First-principles data

## Ba3BiP [P21/c], S on P's site
a hydrogen-like model (on r²SCAN+rVV10's band mass) results
remark: a hydrogen-like estimate
ionisation energy of the defect's deepest level with respect to the nearer band edge (HSE06): 0.01 eV
ionisation energy of the S donor (E_CBM − ED) from HSE06: 0.01 eV

## defect spinel Ti3Zn2O8, H in an interstitial position
the study of a defect in HSE06 (with r²SCAN's lattice and size correction) results
ionisation energy of the defect's deepest level with respect to the nearer band edge (HSE06): 0.60 eV
Hi donor depth below the CBM, calculated with the HSE06 hybrid functional: 0.60 eV
HSE06 formation energy of H_i⁺ at the VBM (H2 gas reference): -2.74 eV